crystal  symmetry  system  theory  remark  CBM depth below vacuum [eV]  experiment
SrMg₂Bi₂(112̄0)  No. 164  4.8 Å film  HSE06@PBE  -  3.0  -
Ge2Si3  C2/m  (001) surface, 10.6 Å film, hydrogen-capped  PBEsol  -  3.7  -
ordered In₀.₅Al₀.₅As₀.₅P₀.₅(112̄0)  No. 156  8.2 Å film  LDA  -  4.1  -
YAlO₃(112̄0)  No. 167  8.0 Å film  PBE  -  2.5  -
InGa₂P₃(010)  No. 44  5.9 Å film  HSE06@PBE  -  4.9  -
α-Sn(001)  No. 227  16.3 Å film, hydrogen-capped  PBE  -  4.5  -
BN  -  Ge incorporated on the B sublattice (Ge_B) in a sheet, 1 in 16  PBEsol  doubtful  4.2  -
FeAsCl  Pmn21  (010) surface, 22.9 Å film  PBEsol  doubtful  4.7  -
ordered ZnS₀.₆Se₀.₂Te₀.₂(100)  No. 44  5.9 Å film  LDA  -  3.9  -
MoSTe  No. 164  two-dimensional (2D) nanosheet, 1 layer  PBE+D3(BJ)  doubtful  3.3  -
anti-CdCl2-type Cs2O  R-3m  (11-20) surface, 4.1 Å film  r²SCAN  -  0.9  Cs2O (R-3m): electron affinity 0.6 eV (approximate)
Hg₂PBr(112̄0)  No. 160  4.3 Å film  revPBE  -  3.1  -
BiSbSeTe2  -  neutral Te vacancy (site 4 of 4) in a sheet, 20-atom cell  r2SCAN+D3(BJ)  doubtful  4.4  -
lonsdaleite (C)  P63/mmc  (0001) surface, 6.2 Å film, hydrogen-capped  PBEsol  -  0.9  -
ordered Sc₀.₅Al₀.₅N(112̄0)  No. 166  6.1 Å film  PBEsol  -  2.7  -
PbZnTe₂  No. 186  two-dimensional (2D) nanosheet, 3 layers  PBE+D3(BJ)  doubtful  4.1  -